| Crystal | System | Method | Remark | Result |
|---|---|---|---|---|
| bare W(110) surface | reaction Hf(MeCp)2Me2 → C14H19Hf* + H* (by C-H scission; Hf(MeCp)2Me2 = dimethylbis(methylcyclopentadienyl)hafnium) at a full inhibitor layer of butanethiol (bound by BuSH → C4H9S* + ½ H2; 6.1 per nm²), less one molecule per cell,, lateral cell area 1.48 nm², under 10 Pa of gas | transition-state theory on optB88-vdW//r²SCAN+rVV10 | not checked against measurements; a product has no bond to the surface, and might desorb; the reference layer relaxed to a lower form; with estimated vibrations | log10(k_rev/s⁻¹) at 250 °C 1.5 |
| TiN(111), with a full layer of NH in the places of the next N | reaction N-H* + MoOCl4 → N-MoCl4(OH)*, 0.93 nm² cell, gas at 10 Pa | transition-state theory on rev-vdW-DF2//r²SCAN+rVV10 | this method missed its lab check on sticking probabilities; crowded by its periodic images; the adsorbed molecule is an ion; the product can fall back, so it assumes a further step that takes 1 s | log10 of the site-normalised net rate (s⁻¹) at 150 °C, parallel reactions not considered -17.9; log10 of the site-normalised net rate (s⁻¹) at 250 °C, parallel reactions not considered -14.6; log10 of the site-normalised net rate (s⁻¹) at 350 °C, parallel reactions not considered -12.3; log10 of the site-normalised net rate (s⁻¹) at 450 °C, parallel reactions not considered -10.7 |
| Ru(0001) with a (2×2) overlayer of 0.25 ML O in hcp hollow sites | MoCl5 adsorbed on a full inhibitor layer of aniline (bound by aniline → C6H6N* + ½ H2; 4.0 per nm²), 1.76 nm² supercell | r²SCAN+rVV10 | the adsorbed precursor is ionized, so this holds only at about one per cell | smallest separation between an Cl atom of the molecule and an H atom of an inhibitor 2.61 angstrom; vertical position of the precursor's Mo atom relative to the topmost non-hydrogen atom of the unperturbed layer, positive above 1.2 angstrom; q_Bader of the adsorbed molecule -0.84 e |
| bare NiAl(110) | reaction [C4H9S]* + HfCl4 → Cl* + [C4H9S]HfCl3 at a full inhibitor layer of butanethiol (bound by BuSH → C4H9S* + ½ H2; 6.5 per nm²), less one molecule per cell,, 0.92 nm² cell, gas at 10 Pa | transition-state theory on r²SCAN+rVV10 | not checked against measurements; a structure isn't fully relaxed; from a constrained structure, not a true saddle; the reference layer relaxed to a lower form; the top may be a constrained point on the way into the layer; with estimated vibrations | log10 of the pre-exponential factor for the reaction from the adsorbed state in s⁻¹ at 250 °C 12.8; log10 k_fwd (k_fwd in s⁻¹, adsorbed reactant) at 250 °C -20.0 |
| OH-terminated amorphous HfO₂ (6.7 OH nm⁻²) | HfCl4 adsorbed on a full inhibitor layer of acetylacetone (enol) (bound by Hacac + OH* → C5H7O2* + H2O; 3.3 per nm²), lateral cell area 1.19 nm², under 10 Pa of gas | transition-state theory on optB88-vdW//r²SCAN+rVV10 | not checked against measurements; one patch of a glass that a learned potential made; the adsorbed precursor has a lower state, perhaps behind a barrier; with estimated vibrations | log10 of the equilibrium fractional coverage of the molecular (non-dissociated) precursor state at 250 °C, ignoring its reactions -7.5 |
| hydroxylated ZrO₂(1̄11) in the monoclinic phase, with 4.5 bridging OH/nm² | (1,3-cyclohexadiene)(p-cymene)ruthenium adsorbed, 1.33 nm² supercell | ωB97M-V//r²SCAN+rVV10 | not checked against measurements | molecular adsorption energy (negative if bound) -1.35 eV |
| clean CoSi₂(111) terminated by a Si-Co-Si trilayer | reaction HfCl4 → HfCl3* + Cl* at a full inhibitor layer of (dimethylamino)trimethylsilane (bound by SiMe3(NMe2) → SiC5H14N* + H*; 2.7 per nm²), less one molecule per cell,, lateral cell area 1.10 nm², under 10 Pa of gas | transition-state theory on optB88-vdW//r²SCAN+rVV10 | not checked against measurements; from a constrained structure, not a true saddle; the product can fall back, so it assumes a further step that takes 1 s; the top may be a constrained point on the way into the layer; with estimated vibrations | log10 of the site-normalised net rate (s⁻¹) at 150 °C, parallel reactions not considered -3.9; log10 of the site-normalised net rate (s⁻¹) at 250 °C, parallel reactions not considered -5.6; log10 of the site-normalised net rate (s⁻¹) at 350 °C, parallel reactions not considered -6.8 |
| amorphous MoO3 with 4.1 OH per nm² (a model of molybdenum's native oxide) | reaction O-[C4H12NSi]* + Ru(EtCp)2 → O-Ru(EtCp)* + [C4H12NSi]EtCp (Ru(EtCp)2 = bis(ethylcyclopentadienyl)ruthenium) at a full inhibitor layer of bis(dimethylamino)dimethylsilane (bound by SiMe2(NMe2)2 + H* → SiC4H12N* + C2H7N; 2.0 per nm²), 1.46 nm² cell | rev-vdW-DF2//r²SCAN+rVV10 | not checked against measurements; a structure isn't fully relaxed; from a constrained structure, not a true saddle; one patch of a glass that a learned potential made | energy of the transition state with respect to the separated reactants 2.43 eV; activation barrier from the adsorbed state 3.12 eV |
| dried a-SiO₂ with strained, exposed Si sites and 1.4 free OH/nm² | reaction O-H* + Mo(PhEt)2 → O-Mo(PhEt)(PhEt·H)* (Mo(PhEt)2 = bis(ethylbenzene)molybdenum), 1.45 nm² supercell | optB88-vdW//r²SCAN+rVV10 | r2SCAN+rVV10 missed its lab check on barriers; a lower path may exist; one patch of a glass that a learned potential made; the slab has a lower form | activation barrier from the adsorbed state 1.61 eV; energy of the transition state with respect to the separated reactants 0.24 eV |
| hydrogen-passivated Si₀.₅Ge₀.₅(100)-(2×1) surface with a single H on every dimer atom | reaction PH2(tBu) → PH2* + tBu* (opening one of the surface's Si-Ge bonds; PH2(tBu) = (tert-butyl)phosphine), lateral cell area 1.22 nm², under 10 Pa of gas | transition-state theory on r²SCAN+rVV10 | this method missed its lab check on sticking probabilities; a lower path may exist; one random arrangement of the alloy; with estimated vibrations | log10 of the site-normalised net rate (s⁻¹) at 150 °C, parallel reactions not considered -21.3; log10 of the site-normalised net rate (s⁻¹) at 250 °C, parallel reactions not considered -17.2; log10 of the site-normalised net rate (s⁻¹) at 350 °C, parallel reactions not considered -14.5; log10 of the site-normalised net rate (s⁻¹) at 450 °C, parallel reactions not considered -12.7 |
| Mo(110) surface covered by half a monolayer of oxygen on triply coordinated sites in a (2×1) pattern | reaction MoO2Cl2 → MoOCl2* + O* at a full inhibitor layer of butanethiol (bound by BuSH → C4H9S* + ½ H2; 5.0 per nm²), less one molecule per cell,, lateral cell area 1.82 nm², under 10 Pa of gas | transition-state theory on r²SCAN+rVV10 | not checked against measurements; from a constrained structure, not a true saddle; the inhibitors move aside, over an unknown barrier; the reference layer relaxed to a lower form; the top may be a constrained point on the way into the layer; with estimated vibrations | Arrhenius activation energy for reaction from the adsorbed state (400 °C) 0.45 eV; log10 of the pre-exponential factor for the reaction from the adsorbed state in s⁻¹ at 400 °C 11.8; log10 k_fwd (k_fwd in s⁻¹, adsorbed reactant) at 400 °C 8.5; log10(k_rev/s⁻¹) at 400 °C 2.0; log10 of the one-way (forward) rate per site in s⁻¹ at 400 °C, with no reverse reaction 0.1 |
| bare Cu(111) surface | reaction [C4H9S]* + Ta(NtBu)(NMe2)3 → NMe2* + [C4H9S]Ta(NtBu)(NMe2)2* (Ta(NtBu)(NMe2)3 = (tert-butylimido)tris(dimethylamido)tantalum) at a full inhibitor layer of butanethiol (bound by BuSH → C4H9S* + ½ H2; 6.1 per nm²), less one molecule per cell,, lateral cell area 1.48 nm², under 10 Pa of gas | transition-state theory on optB88-vdW//r²SCAN+rVV10 | not checked against measurements; a higher saddle may lie on the way; a product has no bond to the surface, and might desorb; a surface atom is drawn up, over an unknown barrier; an inhibitor lifts off the surface, over an unknown barrier; an unconfirmed saddle; includes a rearrangement of the surface; the product can fall back, so it assumes a further step that takes 1 s; the top may be a constrained point on the way into the layer; with estimated vibrations | log10 of the site-normalised net rate (s⁻¹) at 150 °C, parallel reactions not considered -28.7; log10 of the site-normalised net rate (s⁻¹) at 250 °C, parallel reactions not considered -26.3; log10 of the site-normalised net rate (s⁻¹) at 350 °C, parallel reactions not considered -24.6 |
| bare Rh(111) | HfCl4 adsorbed on a full inhibitor layer of aniline (bound by aniline → C6H6N* + ½ H2; 3.0 per nm²), 0.99 nm² cell | r²SCAN+rVV10 | r2SCAN+rVV10's magnetism here may be an artefact | smallest separation between an Hf atom of the molecule and an N atom of an inhibitor 2.31 angstrom; vertical position of the precursor's Hf atom relative to the topmost non-hydrogen atom of the unperturbed layer, positive above 0.0 angstrom; q_Bader of the adsorbed molecule -0.11 e |
| bare Pt(111) surface | H2 adsorbed on a full inhibitor layer of pyridine (bound by pyridine → C5H4N* + ½ H2; 4.2 per nm²), lateral cell area 1.67 nm², under 10 Pa of gas | transition-state theory on optB88-vdW//r²SCAN+rVV10 | r2SCAN+rVV10 missed its lab check on layers' densities and losses | log10 of the equilibrium fractional coverage of the molecular (non-dissociated) precursor state at 250 °C, ignoring its reactions -7.6 |
| GaN(0001) with 75% of the surface Ga atoms bearing OH and 25% bearing H₂O | reaction O-H* + HfCl4 → O-HfCl3* + HCl, lateral cell area 1.05 nm², under 10 Pa of gas | transition-state theory on ωB97M-V//r²SCAN+rVV10 | r2SCAN+rVV10 missed its lab check on sticking probabilities; a lower path may exist; other bonds change too; the polar slab has an unscreened field; the slab has a lower form | log10(k_rev/s⁻¹) at 250 °C 8.2; base-10 logarithm of the reactive sticking coefficient, 250 °C 0.0 |
| uncovered cubic TaN(100) in a distorted form | reaction Ru(C6H6)(chd) → C12H13Ru* + H* (by C-H scission, on the surface's metal atoms; Ru(C6H6)(chd) = (benzene)(1,3-cyclohexadiene)ruthenium), 1.54 nm² supercell | r²SCAN+rVV10 | not checked against measurements; a structure isn't fully relaxed; the ideal slab's distortion is peculiar to this cell | adsorbed-product state energy with respect to the isolated reactants -2.20 eV |
| amorphous Ta2O5 with 4.7 OH per nm² | reaction [C4H10O3P]* + Ru(tmm)(CO)3 → [C4H10O3P]Ru(tmm)(CO)2* + CO (Ru(tmm)(CO)3 = tricarbonyl(trimethylenemethane)ruthenium) at a full inhibitor layer of butylphosphonic acid (bound by BuPO3H2 + OH* → PC4H10O3* + H2O; 4.7 per nm²), less one molecule per cell,, 1.27 nm² cell | ωB97M-V//r²SCAN+rVV10 | not checked against measurements; one patch of a glass that a learned potential made; the reference layer relaxed to a lower form; the slab has a lower form | adsorbed-product state energy with respect to the isolated reactants 1.09 eV |
| Cu2O(100) with 5.6 bridging OH per nm² (a model of copper's native oxide) | reaction O-H* + HfCl4 → O-HfCl3* + HCl at a full inhibitor layer of bis(dimethylamino)dimethylsilane (bound by SiMe2(NMe2)2 + H* → SiC4H12N* + C2H7N; 1.4 per nm²), less one molecule per cell,, 1.43 nm² cell, gas at 10 Pa | transition-state theory on r²SCAN+rVV10 | not checked against measurements; from a constrained structure, not a true saddle; the true top may be higher; with estimated vibrations | Arrhenius activation energy for reaction from the adsorbed state (250 °C) 0.65 eV; log10 k_fwd (k_fwd in s⁻¹, adsorbed reactant) at 250 °C 6.8 |
| wz-CoO(0001) with 5.7 bridging OH nm⁻², as a model of the native oxide on cobalt | reaction O-H* + Hf(NMe2)4 → O-Hf(NMe2)3* + HNMe2 (Hf(NMe2)4 = tetrakis(dimethylamido)hafnium) at a full inhibitor layer of butylphosphonic acid (bound by BuPO3H2 → PC4H10O3* + H*; 2.8 per nm²), less one molecule per cell,, lateral cell area 1.40 nm², under 10 Pa of gas | transition-state theory on r²SCAN+rVV10 | not checked against measurements; a product has no bond to the surface, and might desorb; with estimated vibrations | Ea for desorption of the gaseous product (Arrhenius, 250 °C) 0.49 eV; log10 of the prefactor of desorption of the gaseous product in s⁻¹ at 250 °C 16.8; log10 k_des (k_des in s⁻¹) for the gaseous product at 250 °C 12.1 |
| bare Co(0001) surface | reaction HfCl4 → HfCl3* + Cl* at a full inhibitor layer of butylphosphonic acid (bound by BuPO3H2 → PC4H10O3* + ½ H2; 5.4 per nm²), less one molecule per cell,, lateral cell area 1.47 nm², under 10 Pa of gas | transition-state theory on rev-vdW-DF2//r²SCAN+rVV10 | not checked against measurements; from a constrained structure, not a true saddle; the inhibitors move aside, over an unknown barrier; the top may be a constrained point on the way into the layer; with estimated vibrations | Arrhenius activation energy for reaction from the adsorbed state (250 °C) 0.46 eV; log10 k_fwd (k_fwd in s⁻¹, adsorbed reactant) at 250 °C 8.0; log10(k_rev/s⁻¹) at 250 °C 6.9; log10 of the one-way (forward) rate per site in s⁻¹ at 250 °C, with no reverse reaction -0.7 |
| a-Si₃N₄ surface bearing 4.3 NH₂ groups and 4.3 NH groups per nm² | reaction APTES → SiC9H23NO3* (in which the surface's N-Si bond parts; APTES = (3-aminopropyl)triethoxysilane), lateral cell area 1.16 nm², under 10 Pa of gas | transition-state theory on r²SCAN+rVV10 | this method missed its lab check on sticking probabilities; its edge-sharing tetrahedra may be unusually reactive; one patch of a glass that a learned potential made; other bonds change too; the slab has a lower form | log10(k_rev/s⁻¹) at 250 °C -3.2 |
| OH-terminated amorphous Al₂O₃ (7.2 OH nm⁻²) | reaction [C6H5N]H* + ZnEt2 → [C6H5N]ZnEt* + C2H6 (ZnEt2 = diethylzinc) at a full inhibitor layer of aniline (bound by aniline + OH* → C6H6N* + H2O; 4.5 per nm²), less one molecule per cell,, lateral cell area 1.11 nm², under 10 Pa of gas | transition-state theory on HSE06-D3(BJ)//r²SCAN+rVV10 | not checked against measurements; an unconfirmed saddle; crowded by its periodic images; one patch of a glass that a learned potential made; the separated products may be too high; the slab has a lower form; with estimated vibrations | log10 of the site-normalised net rate (s⁻¹) at 150 °C, parallel reactions not considered -12.3; log10 of the site-normalised net rate (s⁻¹) at 250 °C, parallel reactions not considered -10.3; log10 of the site-normalised net rate (s⁻¹) at 350 °C, parallel reactions not considered -9.0 |
| Cl-passivated Si(100)-2×1 surface (one Cl per dimer atom) relative to amorphous SiO₂ with 4.1 OH groups per nm² | initial uptake of tricarbonyl(trimethylenemethane)ruthenium with no inhibitor, precursor supplied at 10 Pa | transition-state theory on r²SCAN+rVV10 (no better than guessing on published processes) | this method missed its lab check on sticking probabilities; first steps on ideal surfaces, not a film's selectivity; one patch of a glass that a learned potential made; the limits are for a further step that takes 1 s or no time; the reference surface relaxed to a lower form; the slab has a lower form; this approach missed its lab check on selectivity | lower limit on log10 of the uptake rate on Cl-terminated Si normalized to that on SiO₂ at 250 °C -11.0; lower limit on log10 of the uptake rate on Cl-terminated Si normalized to that on SiO₂ at 350 °C -8.8; log10 uptake rate ratio (Cl-terminated Si/SiO₂, 250 °C, upper bound) -9.5; log10 uptake rate ratio (Cl-terminated Si/SiO₂, 350 °C, upper bound) -5.5 |
| H-terminated Ge(100)-(2×1), one H per surface dimer atom | MoCl5 adsorbed, 1.28 nm² supercell | optB88-vdW//r²SCAN+rVV10 | not checked against measurements; an electron probably moves on adsorption | molecular adsorption energy (negative if bound) -1.07 eV |